Calculated properties

tetragonal Cu<sub>2</sub>ScYO<sub>2</sub>Te<sub>2</sub> in P4mm by SevenNet-0+D3(BJ) (machine-learned potential) -> formation energy -1.8 eV/atom
orthorhombic ordered Cs<sub>0.2</sub>Rb<sub>0.8</sub>I in Immm by DFT (PBEsol) -> formation energy -1.7 eV/atom
orthorhombic Ga<sub>3</sub>ZrHf<sub>2</sub> in Cmmm, +1.5% biaxial strain in the (001) plane by DFT (PBEsol) -> density of states within about 0.2 eV of the Fermi level 0.690 states/eV per atom, energy relative to the unstrained cell 4.604 meV/atom, mean in-plane stress, positive in tension 2.663 GPa
trigonal CV<sub>2</sub> in P-3m1 by DFT-LDA -> density of states within about 0.4 eV of the Fermi level 0.649 states/eV per atom
monoclinic Li<sub>3</sub>PSSe<sub>3</sub> in Cm by DFT-LDA -> formation energy -0.8 eV/atom
orthorhombic SnBa<sub>2</sub>OS<sub>3</sub> in Immm by PBEsol+U (remark: doubtful) -> hole mass (harmonic mean over directions) 0.677 m_e
cubic RhPt<sub>3</sub> in Pm-3m, at 2 GPa by MS0 -> density of states within about 0.2 eV of the Fermi level 1.622 states/eV per atom
monoclinic Cd<sub>3</sub>ZnMg<sub>2</sub>Se<sub>3</sub>Te<sub>3</sub> in Cm by r2SCAN meta-GGA -> formation energy -0.8 eV/atom
monoclinic AcLaLi<sub>4</sub>K<sub>2</sub>As<sub>4</sub> in C2/m, -0.5% biaxial strain in the (001) plane by r2SCAN meta-GGA -> volume 25 Å³/atom
wolframite-type TaScO<sub>4</sub> in P2/c, +1% uniaxial strain along [100] by HSE06 hybrid DFT -> theoretical band gap 5.8 eV
LiIrSe2 in P-3m1, on the lattice of LiIrS2 by DFT (PBEsol) (remark: doubtful) -> mean electronic relative permittivity 19.66, long-wavelength refractive index (mean over directions) 4.434
orthorhombic Li<sub>2</sub>O in Pnma, +1% uniaxial strain along [010] by r2SCAN+D4 -> energy relative to the unstrained cell 0.381 meV/atom, uniaxial stress, positive in tension 1.614 GPa
tetragonal Ca2NaAsO in P4/mmm by r2SCAN meta-GGA -> hole mass (harmonic mean over directions) 0.237 m_e
Pt3B2 in R-3c by PET-OMAD-S (machine-learned potential) -> formation energy -0.2 eV/atom
tetragonal AuZrGe<sub>2</sub> in P4/mmm by HSE06 hybrid DFT -> lowest optical phonon at the zone centre (negative if imaginary) 71.16 cm⁻¹
OsGa3 in P42/mnm, -2.4% biaxial strain in the (001) plane by PET-OMat-S (machine-learned potential) -> energy relative to the unstrained cell 13.42 meV/atom, mean in-plane stress, positive in tension -4.981 GPa
Ti3TaNi2 in Fmm2 by SevenNet-0 (machine-learned potential) -> volume 15 Å³/atom
triclinic Ga<sub>3</sub>Sr<sub>2</sub>Ba in P-1 by WC -> volume 34 Å³/atom
orthorhombic PdNi<sub>2</sub>Se<sub>4</sub> in Cmmm by HSE06 hybrid DFT -> density of states within about 0.4 eV of the Fermi level 0.457 states/eV per atom, highest zone-centre vibration of the computed cell 262.1 cm⁻¹
tetragonal PdAuCaGe<sub>2</sub> in I-4m2 by r2SCAN meta-GGA -> density 8.301 g/cm³, mean distance to the nearest neighbour 2.674 Å, lattice constant a 4.381 Å, lattice constant c 10.19 Å, mean distance from the Pd site to its 4 nearest neighbours 2.555 Å
orthorhombic ordered Mo<sub>0.5</sub>W<sub>1.5</sub>Ta in Cmm2 by optB88-vdW -> volume 17 Å³/atom
tetragonal AgCuNb<sub>4</sub> in P4mm by DFT (PBEsol) -> theoretical band gap 0.0 eV
hexagonal NbNiP<sub>2</sub> in P6<sub>3</sub>/mmc by HISS -> theoretical band gap 0.0 eV
CdZnO2 in Pmc21 by r2SCANh -> theoretical band gap 1.2 eV